Calculated properties

Al₅LiSb₄Te₂(201̄) surface (C2) | r2SCAN+rVV10 | surface formation energy: 0.56 J m⁻²
MoW₃Nb₃LaS₁₄ (P6̄) | r2SCAN+rVV10 | heat of formation: -1.24 eV/atom
Zn₄O₃S (I4̄2m) | derived from HSE06, and from the study of doping limits (r2SCAN, against HSE06's band edges) | Fermi energy range ΔE_F between the two doping limits: 3.13 eV
In₂ZnSiP₄ (I4̄2m) | r2SCAN+rVV10 | calculated minimum direct band gap: 1.89 eV
ruthenium gallium germanide (Ru₂GaGe) (P4/mmm) | DFT (r2SCAN) | volume per atom: 13.5 Å³/atom
BiCu2SbS4 (Pmn21), (103) surface | r2SCAN+D4 | surface formation energy: 0.46 J m⁻²
cesium sodium yttrium bromide (Cs₂NaYBr₆) (I4/m), (112) face | DFT (r2SCAN) | surface formation energy: 0.19 J m⁻²
intermetallic W₂Zn (Cmme) | OFR2 | heat of formation: 0.11 eV/atom